Crystal; Symmetry; Functional; Real part of the dielectric function at 633 nm; ε2 at 633 nm
L21 Au2ZrIn; -; DFT-r2SCAN; -1.3; 26
La2Pd21Si6; Fm-3m; DFT-r2SCAN; -3.2; 24
Mg4IrPtGe2; P-6m2; DFT-r2SCAN; 5.4; 17
Rb4InGe3Br12; Im-3m; r2SCAN+rVV10; 8.2; 1.3